Simulation summary

We ran r2SCAN on ordered CdSnP1.5Sb0.5 in C2 (+4.5% biaxial strain parallel to (010)) and found that its minimum optical phonon frequency ω_min at the Γ point (imaginary modes negative) is 52.46 1/cm.

We ran PET-OMAD-S (machine-learned potential) on In2Al in C2/m (using the In2Sn cell parameters) (remark: doubtful: it relaxed to a cell whose proportions differ from the given one's by over 8%) and found that its minimum optical phonon frequency ω_min at the Γ point (imaginary modes negative) is 36.01 1/cm.

We ran r2SCAN on ordered SnS0.25Se0.75 in Pmmm and found that its minimum optical phonon frequency ω_min at the Γ point (imaginary modes negative) is -112.4 1/cm.

When 2H-WSe2 (+2.4% shear deformation between [11-20] and [1-100]) is calculated with r²SCAN+D3(BJ), the minimum optical phonon frequency ω_min at the Γ point (imaginary modes negative) is 22.00 1/cm.